Simulation summary

crystal; system; method; spin density integrated over the atom's Voronoi cell [electrons]; s-projected spin magnetization within the atom's PAW sphere [electrons]; integrated p spin density inside the atomic PAW sphere [electrons]
c-silicon; Os interstitial (Os_i), charge 0, spin 1, about Td symmetry, nucleus: Si with 4 Si at 2.35 to 2.36 Å, 5.95 Å from the atom with the most spin, mean of 12 alike; DFT-HSE06; 0.007; 0.001; 0.002